First-principles data

Crystal; Space group; Method; min. optical phonon freq. at Γ (imag. as negative) [cm⁻¹]
CoSc2Si2; P4/mbm; MACE-MPA-0 (machine-learned potential); 19.32